* slab model of the tetragonal HfO2 (101) surface (P42/nmc, free-standing, 5 cation layers), indexing cell: 3.6 × 3.6 × 5.2 Å, adsorbates: none: r2SCAN+rVV10 (remark: not checked against measurements; it may have no barrier to the lower form; only metastable) mean bond length of surface oxygen with 3 cation neighbours 2.22 Å, Bader partial charge averaged over surface oxygen atoms bridging 3 cations -1.34 e, mean bond length of surface oxygen with 4 cation neighbours 2.19 Å, Bader partial charge averaged over surface oxygen atoms bridging 4 cations -1.33 e
* free-standing ZrO2 slab (parent phase: monoclinic P21/c, orientation: (-111), cation layers: 5), H2O uptake: 1 per 44 Å² per face: r2SCAN+rVV10 (remark: not checked against measurements) mean bond length of surface oxygen with 3 cation neighbours 2.14 Å, Bader partial charge averaged over surface oxygen atoms bridging 3 cations -1.32 e, mean bond length of surface oxygen with 4 cation neighbours 2.20 Å, Bader partial charge averaged over surface oxygen atoms bridging 4 cations -1.35 e, mean bond distance from surface OH to its 2 neighbouring cations 2.25 Å, average Bader charge of surface OH bonded to 2 cations -0.70 e
* free-standing (101) slab of polar orthorhombic (Pca21) Hf0.5Zr0.5O2 with 8 cation layers, Ps along c, interleaved Hf and Zr atomic layers, double-sided H2O adsorption, 1 per side per 37 Å² cell: r2SCAN+rVV10 (remark: not checked against measurements; it may have no barrier to the lower form; only metastable) mean bond length of oxygen with 3 cation neighbours on the negatively polarised face 2.10 Å, average Bader charge of O bonded to 3 cations at the negative polar face -1.31 e, mean bond length ⟨d⟩ between OH and its 1 cation neighbour on the face with negative bound charge 1.95 Å, ⟨q_Bader⟩ for OH coordinated by 1 cation on the negative polar face -0.63 e